compound	space group	case	theory	remark	result
α-alumina	R-3c	Hf-Hf pair (Hf_{Al}–Hf_{Al}), lowest-energy configuration for each charge state	DD-r2SCAN	the supercell may bias an open shell's anisotropy; not checked against measurements	strain derivative of the defect formation energy, dE_f/dε, for biaxial tension in the (001) plane, q = +1, E_F at the VBM -604 meV/%; first derivative of the defect formation energy with respect to tensile strain, [100] uniaxial stress, q = +1, Fermi level pinned at the top of the valence band -213 meV/%
one Cl atom replacing one O atom in amorphous Ga-Zn oxide (Ga:Zn atomic ratio 1:1)	-	on a threefold-coordinated O site with Ga (1.83, 1.88 Å) and Zn (1.99 Å) neighbors in the pristine host	DFT-HSE06	a learned potential made the glass; not checked against measurements; one site in one model; includes a lasting rearrangement of the glass	Fermi level, counted upwards from the conduction band minimum, at which the ion takes two electrons and parts into a neutral O vacancy and a distant ion (charge +1) 0.43 eV